DFT results

Tb₂Fe₃Al in No. 4 by DFT (r2SCAN) → volume 17.6 Å³ per atom
(101) BaCu₂Te₂ surface in No. 62 by DFT (r2SCAN) → surface energy 0.45 J/m²
Li₄Cu₂Ag₃ in No. 2 by DFT (r2SCAN) → density 6.07 g/cm³, energy above competing phases 61 meV/atom, cohesive energy 2.59 eV/atom, states at Fermi level 0.31 per eV per atom
(101) Na₂LiBe₂F₇ surface in No. 113 by DFT (r2SCAN) → ionization potential 8.43 eV